Simulation summary

When monoclinic CuMn3O2F6 (space group P2_1/c, no. 14) is calculated with PBE+U, the net magnetic moment μ is 1.1 μ_B/atom. When CoIr (space group R-3m) is calculated with r²SCAN (remark: not the ground state), the net magnetic moment μ is 1.2 μ_B/atom. When NiPd3 (space group Pm-3m) is calculated with GGA-PBEsol (remark: doubtful), the net magnetic moment μ is 0.4 μ_B/atom. When hexagonal Nb2VNi9 (space group P6_3mc, no. 186) is calculated with GGA-PBE, the net magnetic moment μ is 0.2 μ_B/atom. When monoclinic Cr3Se4 (space group C2/m, no. 12) (+1% uniaxial strain along [010]) is calculated with GGA-PBE, the net magnetic moment μ is 1.4 μ_B/atom. We ran WC on orthorhombic PdNi2 (space group Immm, no. 71) (+1.5% uniaxial strain along [001], other dimensions held) and found that its net magnetic moment μ is 0.6 μ_B/atom. As measured, unstrained CoFe (Pm-3m) has a saturation moment per atom of 2.4 μB (nearly complete atomic order). When B2 CoFe (-3.6% biaxial strain in the (001) plane) is calculated with r²SCAN, the net magnetic moment μ is 2.3 μ_B/atom. When tetragonal RbTi2PCl6 (space group P4/mmm, no. 123) (on the lattice of RbZr2PCl6) is calculated with GGA-PBEsol, the net magnetic moment μ is 0.0 μ_B/atom. When monoclinic V3Mn3Sn2 (space group Pm, no. 6) (-1% uniaxial strain along [010]) is calculated with DFT-LDA, the net magnetic moment μ is 0.3 μ_B/atom. We ran GGA-PBEsol on orthorhombic PbRuSe4 (space group Cmmm, no. 65) and found that its net magnetic moment μ is 0.0 μ_B/atom. We ran vdW-DF-cx on rhombohedral MnNiC2O6 (space group R-3, no. 148) and found that its net magnetic moment μ is 0.3 μ_B/atom. We ran PBEsol+U on cubic NdGa3 (space group Pm-3m, no. 221) (-0.8% biaxial strain in the (001) plane) and found that its net magnetic moment μ is 0.0 μ_B/atom.